Computed values

At the DFT (r2SCAN) level, ordered ZrV3Si0.5Ge1.5 (space group C2) (remark: doubtful: it includes the strain energy of another functional's geometry) shows a formation energy of -0.33 eV/atom.
At the rev-vdW-DF2 level, NiSiS2Se (space group C2/m) shows a formation energy of -0.51 eV/atom.
At the r²SCAN+SOC level, Au4Hg3 (space group Immm) (remark: doubtful: it includes the strain energy of another functional's geometry) shows a formation energy of 0.07 eV/atom.
According to OFR2, ScLiAlSn (space group Pmmm) has a formation energy of -0.47 eV/atom.
According to PET-OMat-S (machine-learned potential), WPd3 (space group Pm-3n) has a formation energy of 0.04 eV/atom.
According to DFT (LDA), Sn2GeSSe5 (space group P3m1) has a formation energy of -0.28 eV/atom.
At the WC level, Sc4SbTe3 (space group Pmm2) (remark: doubtful: it includes the strain energy of another functional's geometry) shows a formation energy of -1.19 eV/atom.
At the DFT (r2SCAN) level, Fe5Pb2Ge (space group I4/mmm) (remark: doubtful: it includes the strain energy of another functional's geometry) shows a formation energy of 0.59 eV/atom.
At the hybrid DFT (HSE06) level, GdCu2O4 (space group I4_1/a) shows a formation energy of -1.64 eV/atom.
At the r²SCAN+rVV10 level, SnVMoS6 (space group P3m1) shows a formation energy of -0.74 eV/atom.
At the DFT-PBEsol level, NaNbS2 (space group P-6m2) shows a formation energy of -1.32 eV/atom.
At the DFT (r2SCAN) level, tin monocarbide (SnC) (space group P3m1) shows a formation energy of 1.24 eV/atom.
According to rVV10, ordered NbSnS3.5Se0.5 (space group P3m1) (remark: doubtful: it includes the strain energy of another functional's geometry) has a formation energy of -0.61 eV/atom.
At the PET-OMat-S (machine-learned potential) level, Au2AgCo2Zn2 (space group C2/m) shows a formation energy of 0.01 eV/atom.
At the DFT-PBEsol level, cesium lead tribromide (CsPbBr3) (space group I4/mcm) shows a formation energy of -1.42 eV/atom.
At the MACE-MPA-0 (machine-learned potential) level, Nb6PdPt (space group Pm-3) shows a formation energy of -0.30 eV/atom.